formula  method  remark  result
P63/mmc CaIn2P2(0001) on P63/mmc MoTe2(0001)  r2SCAN+rVV10 with HSE06 band edges  -  valence band offset E_v(CaIn2P2) − E_v(MoTe2) 0.669 eV; conduction band offset E_c(CaIn2P2) − E_c(MoTe2) 0.602 eV
F-43m InSb(110) on P63/mmc BaAgSb(10-12)  r2SCAN+rVV10  -  W_sep 0.888 J m-2; shortest distance across the interface 2.87 angstrom; interface dipole Δ 1.11 eV
Pb2O3 (10-1) [P21/c] with an InGaAs2 (112) [P-4m2] [zincblende (110)] overlayer  r2SCAN+rVV10 with HSE06 band edges  -  valence band offset E_v(InGaAs2) − E_v(Pb2O3) 1.53 eV; conduction band offset E_c(InGaAs2) − E_c(Pb2O3) 0.0987 eV
HfNBr/InSe bilayer  r2SCAN+rVV10 with HSE06 band edges  this method failed a lab check: barrier for holes  valence band offset E_v(InSe) − E_v(HfNBr) 0.576 eV